{"compound": "In3GaAl3N7", "space_group": "R3m", "system": "neutral Al vacancy (site 2 of 3), 42-atom cell", "method": "LDA", "remark": "doubtful: the moment doesn't fit the electron count, so bands are partly filled on this k-mesh", "calculated electronic gap between occupied and empty levels [eV]": 0.000}
{"compound": "Cd3Hg2Se4Te", "space_group": "P1", "system": "Al substituting for Hg (next to 2 Se and 2 Te), 1 in 6", "method": "HSE06", "calculated largest gap near EF [eV]": 0.754, "calculated electronic gap between occupied and empty levels [eV]": 0.000}
{"compound": "Ir6Ti2B", "space_group": "P4/mmm, #123", "method": "HSE06", "electronic DOS in a window of about ±0.4 eV centered on the Fermi energy [states/eV per atom]": 0.273}
{"compound": "In2ZnPdIr2TiHf2", "space_group": "Amm2, #38", "method": "PET-MAD-S 1.6 (machine-learned potential)", "vt (polycrystal) [km s⁻¹]": 2.309, "Debye temperature ΘD from the average sound velocity [K]": 296.2}